DFT results

## AgAl3As2Te2 [P-4m2], substitutional Cu impurity at the Ag site (Cu_Ag), 1 in 4
PBEsol results
substitution energy: -0.02 eV

## HfFePtAl [F-43m], In substituting for Al, 1 in 8
vdW-DF2 results
remark: doubtful: it includes the strain energy of another functional's geometry
substitution energy: 1.50 eV

## Sn5Ge2Si5 [Pm], substitutional Ga impurity at the Sn site (Ga_Sn) (next to 1 Ge and 3 Sn), 1 in 10
BEEF-vdW results
remark: doubtful: it includes the strain energy of another functional's geometry
substitution energy: -0.37 eV

## YSc4CuS8 [R3m], substitutional As impurity at the S site (As_S) (next to 1 Cu and 3 Sc), 1 in 16
MACE-MPA-0 (machine-learned potential) results
substitution energy: 2.07 eV

## Hg7Se3Te4 [Cm], substitutional Ga impurity at the Hg site (Ga_Hg) (site 6 of 7), 1 in 21
WC results
remark: doubtful: it includes the strain energy of another functional's geometry
substitution energy: -0.03 eV

## Zr4RhGe [I422], substitutional Hf impurity at the Zr site (Hf_Zr), 1 in 16
BEEF-vdW results
remark: doubtful: it includes the strain energy of another functional's geometry
substitution energy: 0.08 eV

## Ti6N [C2/m], substitutional Hf impurity at the Ti site (Hf_Ti), 1 in 24
SevenNet-0 (machine-learned potential) results
substitution energy: 0.10 eV

## ZrNi4In [F-43m], Pd substituting for Ni, 1 in 16
LDA results
remark: doubtful: it includes the strain energy of another functional's geometry
substitution energy: -0.04 eV

## CuCNS [P63mc], substitutional Rh impurity at the Cu site (Rh_Cu), 1 in 8
r²SCAN results
substitution energy: 1.86 eV

## Ga4P3Sb [P1], substitutional Sn impurity at the Sb site (Sn_Sb), 1 in 4
LDA results
remark: doubtful: it includes the strain energy of another functional's geometry
substitution energy: 0.69 eV

## Ga4AlN3P2 [C2], substitutional In impurity at the Ga site (In_Ga) (4-fold site), 1 in 12
r²SCAN results
substitution energy: 0.99 eV

## NaIrPb2O6 [R3], substitutional vanadium impurity at the Pb site (site 1 of 2), 1 in 6
r²SCAN results
remark: doubtful
substitution energy: -4.05 eV

## chalcopyrite silver gallium selenide, substitutional Al impurity at the Ga site (Al_Ga), 1 in 10
r²SCAN+D3(BJ)-ATM results
substitution energy: -0.77 eV

## 1T-platinum diselenide [P-3m1], substitutional Te impurity at the Pt site (Te_Pt), 1 in 9
SevenNet-l3i5 (machine-learned potential) results
remark: doubtful: it includes the strain energy of another functional's geometry
substitution energy: 1.11 eV

## NiAg11Sn4 [Pmm2], substitutional Bi impurity at the Sn site (Bi_Sn) (site 1 of 4), 1 in 8
LDA results
remark: doubtful: it includes the strain energy of another functional's geometry
substitution energy: 0.45 eV

## Ba2Ag2AsSb [P-6m2], Te substituting for As, 1 in 4
r²SCAN results
substitution energy: -0.15 eV

## Fe3Pt5 [P2/m], substitutional Ni impurity at the Fe site (Ni_Fe) (next to 2 Fe and 10 Pt), 1 in 12
r²SCAN results
substitution energy: 0.60 eV

## RbFeSe2 [C2/c], substitutional Cl impurity at the Se site (Cl_Se), 1 in 16
r²SCAN results
substitution energy: -0.56 eV

## silica [C2/m], substitutional H impurity at the O site (H_O) (site 4 of 8), 1 in 24
r²SCAN+D3(BJ)-ATM results
remark: doubtful: it includes the strain energy of another functional's geometry
substitution energy: 7.09 eV

## cesium lead bromide [Cmcm], substitutional S impurity at the Br site (S_Br) (4-fold site), 1 in 18
PBEsol results
remark: doubtful
substitution energy: 2.35 eV

## orthorhombic ruthenium diboride, substitutional In impurity at the Ru site (In_Ru), 1 in 8
PBEsol results
substitution energy: 5.02 eV

## MgPtPd2 [P4/mmm], Li substituting for Pd, 1 in 16
HSE06 results
substitution energy: -0.45 eV

## D03 trimanganese silicide, substitutional Cr impurity at the Si site (Cr_Si), 1 in 8
SevenNet-l3i5 (machine-learned potential) results
remark: doubtful: the cells may differ in a second way, such as a distortion that only some of them made, so their differences needn't come from the stated change
substitution energy: 1.23 eV

## Zr2VMnGe2 [P-4m2], Cr substituting for Mn, 1 in 4
SevenNet-l3i5 (machine-learned potential) results
substitution energy: 0.26 eV